Simulation summary

Crystal  Symmetry  Case  Method  Remark  Surface formation energy [J m⁻²]
TiFe2Al5  I4/mmm  (100) surface, 3.9 Å film  DFT-HSE06  doubtful: it includes the strain energy of another functional's geometry  1.67
InGa3N2Sb2  R3m  (11-20) surface, 9.5 Å film  PET-MAD-S 1.6 (machine-learned potential)  -  -0.02
IrAu8  I4/mmm  (110) surface, 6.1 Å film  DFT-PBEsol  -  1.26
Zn$_{3}$Pt  Pmmn, #59  (100)-oriented surface, 8.7 Å thick  DFT-HSE06  doubtful: it includes the strain energy of another functional's geometry  1.02